compound & symmetry & case & functional & remark & result \\
\hline
CsMg3ZnSbAs2 & Pmm2 & - & DFT (r2SCAN) & - & hole mass (harmonic mean over directions) 0.360 m_e \\
AsCu$_2$Ga$_4$PSe$_4$ & C222, orthorhombic & - & DFT (r2SCAN) & - & hole mass (harmonic mean over directions) 0.179 m_e \\
C$_2$FeLiO$_6$ & R$\bar{3}$, rhombohedral & - & hybrid DFT (HSE06) & not the ground state & hole mass (harmonic mean over directions) 2.304 m_e; largest spin moment on one atom 4.231 μB \\
C$_{14}$H$_{12}$O$_8$S$_4$ & P$\bar{1}$, triclinic & under 4.5 GPa & rVV10 & doubtful & hole mass (harmonic mean over directions) 2.647 m_e \\
S$_2$Se$_4$Sn$_2$Zr & Cm, monoclinic & - & r²SCAN+D3(BJ) & doubtful & hole mass (harmonic mean over directions) 0.413 m_e \\
CdAl4Sb4Se & R3m & +1.2% uniaxial strain along [11-20] & DFT-PBEsol & - & hole mass (harmonic mean over directions) 0.183 m_e; energy relative to the unstrained cell 0.879 meV/atom; uniaxial stress, positive in tension 0.828 GPa \\
ordered Bi$_{2}$S$_{0.5}$Se$_{0.5}$Te$_{2}$ & R3m & - & r²SCAN+rVV10 & - & hole mass (harmonic mean over directions) 0.242 m_e \\
C$_4$H$_5$BrClN$_3$ & P$\bar{1}$, triclinic & +4.5% isotropic strain within the (001) plane & r²SCAN+D3(BJ) & doubtful & hole mass (harmonic mean over directions) 2.354 m_e \\
Ca$_2$O$_4$V & Pbam, orthorhombic & FM spin arrangement & BLYP & - & hole mass (harmonic mean over directions) 3.006 m_e; largest spin moment on one atom 0.987 μB \\
Bi$_2$In$_4$Se$_9$ & P$\bar{1}$, triclinic & - & rev-vdW-DF2 & doubtful & hole mass (harmonic mean over directions) 0.409 m_e \\
CsPdRbSi$_2$ & P3m1, trigonal & - & DFT-PBEsol & - & hole mass (harmonic mean over directions) 0.633 m_e; shear modulus (Hill average) 7.87 GPa; Young's modulus (Hill average) 20.80 GPa; elastic constant C11 18.47 GPa; elastic constant C12 10.24 GPa \\
B$_2$Ge$_2$H$_{12}$N$_2$ & P2$_1$/c, monoclinic & - & BEEF-vdW & doubtful & hole mass (harmonic mean over directions) 3.021 m_e \\
Al$_2$Cl$_2$SSe & Pm, monoclinic & uniaxial strain ε = +1.2% along [010] & DFT (LDA) & doubtful & hole mass (harmonic mean over directions) 1.321 m_e \\
C$_2$H$_7$N$_3$S$_2$ & P$\bar{1}$, triclinic & - & HSE06+D3(BJ) & doubtful & hole mass (harmonic mean over directions) 4.112 m_e \\
GaInSSe & Pmn2$_1$, orthorhombic & ε$_{biax}$ = +2% in the (001) plane, all other strains zero & DFT (r2SCAN) & doubtful & hole mass (harmonic mean over directions) 0.735 m_e \\
HgK$_2$SiTe$_4$ & I$\bar{4}$2m, tetragonal & - & DFT-PBEsol & doubtful & hole mass (harmonic mean over directions) 0.663 m_e \\
strontium metatantalate & P$\bar{3}$1m, trigonal & - & GLLB-SC & - & hole mass (harmonic mean over directions) 1.472 m_e \\
layered perovskite strontium orthotitanate & - & under +1.5% shear between [110] and [001] & DFT-PBEsol & doubtful & hole mass (harmonic mean over directions) 1.458 m_e \\
GeSSe$_9$Sn$_4$ & Cm, monoclinic & - & r²SCAN+D3(BJ) & - & hole mass (harmonic mean over directions) 0.414 m_e \\
Ba$_2$O$_9$SrTi$_3$ & Amm2, orthorhombic & - & DFT (LDA) & doubtful & hole mass (harmonic mean over directions) 1.189 m_e \\
Bi$_2$LiO$_6$Sc & R3, rhombohedral & - & DFT-PBEsol & - & hole mass (harmonic mean over directions) 2.022 m_e; shear modulus (Hill average) 35.87 GPa; Young's modulus (Hill average) 88.48 GPa; elastic constant C11 182.1 GPa; elastic constant C12 82.21 GPa \\
C$_{10}$H$_8$N$_2$S$_2$ & P2$_1$/c, monoclinic & under 6 GPa & rVV10 & - & hole mass (harmonic mean over directions) 1.047 m_e \\
KNaSe & P4/nmm, tetragonal & - & DFT-PBEsol & doubtful & hole mass (harmonic mean over directions) 1.288 m_e \\
Pb$_3$Se$_2$SnTe$_2$ & R3m, rhombohedral & - & DFT (r2SCAN) & doubtful & hole mass (harmonic mean over directions) 0.110 m_e \\
IPbSbSe$_2$ & C2/m, monoclinic & under 1.5 GPa & DFT-PBEsol & - & hole mass (harmonic mean over directions) 0.465 m_e \\
Al$_4$As$_3$InSb$_2$ & I$\bar{4}$m2, tetragonal & - & DFT (r2SCAN) & - & hole mass (harmonic mean over directions) 0.203 m_e; shear modulus (Hill average) 36.01 GPa; Young's modulus (Hill average) 90.73 GPa; elastic constant C11 118.1 GPa; elastic constant C12 24.43 GPa \\
AlGa$_4$In$_3$P$_8$ & Pm, monoclinic & under +4.5% shear between [100] and [010] & DFT (LDA) & - & hole mass (harmonic mean over directions) 0.186 m_e \\
CCl$_6$Ga$_4$O & R3m, rhombohedral & - & optB86b-vdW & - & hole mass (harmonic mean over directions) 1.148 m_e \\
Bi$_4$Br$_2$Ru & I4/m, tetragonal & - & r²SCAN+D3(BJ) & doubtful: the cell's symmetry or starting geometry may have kept it from a lower structure & hole mass (harmonic mean over directions) 2.490 m_e \\
C8H8I4 & P21/c & - & PBEsol+D3 & - & hole mass (harmonic mean over directions) 1.433 m_e \\
As$_2$BaNa$_4$ & R$\bar{3}$m, rhombohedral & - & DFT (r2SCAN) & - & hole mass (harmonic mean over directions) 0.695 m_e \\
Rh$_4$S$_3$Sb$_4$Se & R3, rhombohedral & - & DFT (r2SCAN) & - & hole mass (harmonic mean over directions) 0.404 m_e \\